Computed values

According to DFT (r2SCAN), a scandium atom occupying a tantalum lattice site in A15 Ta<sub>3</sub>Au (#223) (dopant: Sc, 16.7%) has a lattice constant a of 5.234 Å, a mean distance from the doped site to its 14 nearest neighbours of 3.047 Å and a change in volume per atom of 1.349 %.
At the DFT (r2SCAN) level, CoRuNi2Si2 (Pmn21) shows a bulk modulus of 213 GPa.